DFT results

Crystal & Symmetry & Functional & Remark & Mean distance from O to its 3 nearest neighbours [Å] \\
\hline
Mn2CoO6 & C2/m & r²SCAN+rVV10 & not the ground state & 1.887 \\